DD-r2SCAN run on m-HfO2, carbon replacing oxygen neighboring interstitial hydrogen, on the O site with 4 Hf neighbours at a mean 2.20 Å, net spin 1 μB at charge 0 and 0 μB at charge -1, in a metastable form at charge 0 (remark: one charge is never the lowest (negative U); the host also self-traps holes; such barriers missed their lab check, and real ones can be far lower) finished: classical h⁺ capture barrier (CCD curve crossing, q_initial = -1) = 1.20 eV, Marcus-theory energy barrier to hole capture, initial charge -1 = 0.95 eV
hybrid DFT (HSE06) run on diamond cubic Si, interstitial hafnium, net spin 3 μB at charge +1 and 2 μB at charge 0 (remark: the spin is unsure; from an extrapolated curve; such barriers missed their lab check, and real ones can be far lower) finished: classical barrier for electron capture at charge state +1 (configuration-coordinate diagram) = 0.20 eV
DFT (r2SCAN) run on α-quartz SiO2 [No. 154], osmium replacing silicon, net spin 3 μB at charge -1 and 2 μB at charge -2, in a metastable form at charge -1 (remark: such barriers missed their lab check, and real ones can be far lower) finished: classical barrier for electron capture at charge state -1 (configuration-coordinate diagram) = 0.13 eV, electron capture barrier from Marcus theory (initial charge state -1) = 0.05 eV, Marcus-theory energy barrier to hole capture, initial charge -2 = 2.49 eV
DD-r2SCAN run on 4H-SiC [No. 186], interstitial nitrogen, net spin 1 μB at charge 0 and 0 μB at charge -1, in a metastable form at charge -1 (remark: from an extrapolated curve; such barriers missed their lab check, and real ones can be far lower) finished: classical h⁺ capture barrier (CCD curve crossing, q_initial = -1) = 0.91 eV
hybrid DFT (HSE06) run on β-Si3N4 [No. 176], interstitial iridium, net spin 0 μB at charge -1 and 1 μB at charge -2 (remark: one charge is never the lowest (negative U); such barriers missed their lab check, and real ones can be far lower) finished: classical barrier for electron capture at charge state -1 (configuration-coordinate diagram) = 0.17 eV
hybrid DFT (HSE06) run on β-Ga2O3 [C2/m], Fe on Ga's site, on the Ga site with 6 O neighbours at a mean 2.00 Å, net spin 4 μB at charge +1 and 5 μB at charge 0 (remark: the spin is unsure; such barriers missed their lab check, and real ones can be far lower) finished: classical barrier for electron capture at charge state +1 (configuration-coordinate diagram) = 0.95 eV
hybrid DFT (HSE06) run on InGaZnO4 [No. 10], vanadium replacing gallium, with its cations ordered, net spin 1 μB at charge +1 and 2 μB at charge 0 (remark: the carrier changes its orbital on the way; such barriers missed their lab check, and real ones can be far lower) finished: classical barrier for electron capture at charge state +1 (configuration-coordinate diagram) = 0.13 eV, electron capture barrier from Marcus theory (initial charge state +1) = 0.11 eV, Marcus-theory energy barrier to hole capture, initial charge 0 = 0.33 eV
DFT (r2SCAN) run on wurtzite GaN, mercury replacing gallium, net spin 1 μB at charge 0 and 0 μB at charge -1 (remark: from an extrapolated curve; such barriers missed their lab check, and real ones can be far lower) finished: classical h⁺ capture barrier (CCD curve crossing, q_initial = -1) = 0.02 eV, Marcus-theory energy barrier to hole capture, initial charge -1 = 0.01 eV